Simulation summary

Calculations on Pd15Nb2HfSi3 (Cmmm, no. 65) (-1.6% uniaxial strain parallel to [010]) with GGA-PBEsol yield a density of states within about 0.4 eV of the Fermi energy of 0.605 states/eV per atom, an E(ε) − E(0) of 2.972 meV per atom and a σ (uniaxial, tension positive) of -4.061 GPa.